Calculated properties

r2SCAN with hybrid band edges run on amorphous Hf0.8Zr0.2O1.71N0.19 on GaN (remark: a learned potential made the glass; this method failed a lab check: barrier for electrons) finished: CBM of the insulator relative to the semiconductor = 1.497 eV
r2SCAN with HSE06 band edges run on NbIr contact on Si (111) (remark: this method failed its lab check) finished: n-type SBH = 0.55 eV, p-type SBH = 0.57 eV
r2SCAN with HSE06 band edges run on Ti on Si(110) finished: n-type SBH = 0.20 eV, p-type SBH = 0.91 eV [measured: Ti on Si: Schottky barrier for electrons 0.5 eV (film, 2e+16 carriers per cm³, n-type epitaxial layer, ideality factor 1.04, forward I-V), Schottky barrier for holes 0.61 eV (300 K, p-type, approximate)]
r2SCAN+rVV10 run on ZnGeP2 (110) deposited on AlP (110) finished: work of separation W_sep = 2.12 J/m², minimum distance across the interface = 2.34 angstrom, potential step due to the interface dipole = 0.18 eV